Calculated properties

Y5Ir4Ni [P4/mmm], (110) surface, 7.1 Å film / r2SCAN / E_surf: 1.4 J/m^2
(11-20)-oriented InGaP2 surface [R-3m, #166], film thickness 8.0 Å / PBEsol / E_surf: 0.7 J/m^2
(10-10)-oriented In4PAs3 surface [R-3m, #166], film thickness 3.4 Å / HSE06 (remark: doubtful: it includes the strain energy of another functional's geometry) / E_surf: 0.5 J/m^2
(100)-oriented YSc2N3 surface [Pmmn, #59], film thickness 9.7 Å / PET-OMAD-S (machine-learned potential) / E_surf: 2.5 J/m^2
(010)-oriented IrSn4 surface [Ccce, #68], film thickness 5.7 Å / r²SCAN+SOC (remark: doubtful: it includes the strain energy of another functional's geometry) / E_surf: 0.6 J/m^2
VSiSb [P4/nmm], (100) surface, 3.5 Å film / LDA (remark: doubtful: it includes the strain energy of another functional's geometry) / E_surf: 1.8 J/m^2
(100)-oriented AgAl3 surface [P4/nmm, #129], film thickness 5.7 Å / HISS (remark: doubtful: it includes the strain energy of another functional's geometry) / E_surf: 0.8 J/m^2
(001)-oriented RbO4I surface [I41/a, #88], film thickness 6.5 Å / r2SCAN / E_surf: 0.2 J/m^2
TaPt2Ni [Pmmn], (100) surface, 6.6 Å film / HSE06 (remark: doubtful: it includes the strain energy of another functional's geometry) / E_surf: 2.2 J/m^2
Sc5Ir4In [P4/mmm], (101) surface, 9.2 Å film / PBEsol / E_surf: 2.1 J/m^2
W7Co6 [R-3m], (10-11) surface, 8.1 Å film / MACE-MPA-0 (machine-learned potential) / E_surf: 3.1 J/m^2
Ni2CuIn2 [P-3m1], (10-10) surface, 3.6 Å film / SevenNet-0 (machine-learned potential) / E_surf: 1.3 J/m^2
(101)-oriented Sr3Co2O4Cl2 surface [I4/mmm, #139], film thickness 7.6 Å / PBEsol / E_surf: 0.8 J/m^2
(11-20)-oriented LaAuAs surface [P63/mmc, #194], film thickness 6.6 Å / vdW-DF (remark: doubtful: it includes the strain energy of another functional's geometry) / E_surf: 0.7 J/m^2
(001)-oriented Sr2Sn surface [Pnma, #62], film thickness 20.0 Å / MACE-MPA-0 (machine-learned potential) / E_surf: 0.4 J/m^2
(001)-oriented Ba2TaN3 surface [C2/c, #15], film thickness 13.2 Å / PBEsol / E_surf: 0.7 J/m^2
(110)-oriented YSc4 surface [I4/m, #87], film thickness 10.4 Å / HSE06 (remark: doubtful: it includes the strain energy of another functional's geometry) / E_surf: 1.3 J/m^2
(100)-oriented YMn2Ge2 surface [I4/mmm, #139], film thickness 5.8 Å / PET-OMat-S (machine-learned potential) / E_surf: 1.6 J/m^2
(010)-oriented Pd4Cu3In2 surface [C2/m, #12], film thickness 8.1 Å / PBEsol / E_surf: 1.5 J/m^2
(11-20)-oriented LaZnSi surface [P63/mmc, #194], film thickness 6.3 Å / BLYP (remark: doubtful: it includes the strain energy of another functional's geometry) / E_surf: 1.0 J/m^2
(101)-oriented NiAu4Ag surface [P4/mmm, #123], film thickness 11.1 Å / LDA (remark: doubtful: it includes the strain energy of another functional's geometry) / E_surf: 2.0 J/m^2
(10-10)-oriented Fe2Rh3Cu surface [P-3m1, #164], film thickness 3.6 Å / MACE-MPA-0 (machine-learned potential) / E_surf: 1.9 J/m^2
(100)-oriented BeCd3S4 surface [I-42m, #121], film thickness 5.6 Å / PBEsol / E_surf: 1.1 J/m^2
(010)-oriented CsCl2 surface [C2/m, #12], film thickness 9.4 Å / HSE03 (remark: doubtful: it includes the strain energy of another functional's geometry) / E_surf: 0.2 J/m^2
(11-20)-oriented NiAs-type titanium(II) sulfide surface, film thickness 4.8 Å / HSE06 (remark: doubtful: it includes the strain energy of another functional's geometry) / E_surf: 1.1 J/m^2
SrBiO2Br [P21/m], (010) surface, 6.4 Å film / r2SCAN (remark: doubtful: the cell's symmetry or starting geometry may have kept it from a lower structure) / E_surf: 0.5 J/m^2
(100)-oriented Ti6C2N surface [P42/mnm, #136], film thickness 5.0 Å / SevenNet-0 (machine-learned potential) / E_surf: 2.4 J/m^2
(0001)-oriented Pt4Ag surface [R-3m, #166], film thickness 11.6 Å / optPBE-vdW (remark: doubtful: it includes the strain energy of another functional's geometry) / E_surf: 1.6 J/m^2
Y2Ni2Ga [Immm], (100) surface, 6.2 Å film / MACE-MPA-0 (machine-learned potential) / E_surf: 1.3 J/m^2
ruthenium monoboride (RuB) [Immm, #71], (100) face, film thickness 7.2 Å / PBEsol / E_surf: 2.9 J/m^2
Ag3Al [C2/c], (001) surface, 11.7 Å film / r²SCAN+D3(BJ) / E_surf: 1.2 J/m^2
C49 TiSi2 [Cmcm], (110) surface, 13.6 Å film / r2SCAN / E_surf: 2.0 J/m^2